Simulation summary

formula & space group & case & functional & substitution energy [eV] \\
\hline
Al2PAs & P-4m2 & Ti substituting for Al (next to 4 P), 1 in 16 & DFT (PBE) & 0.91 \\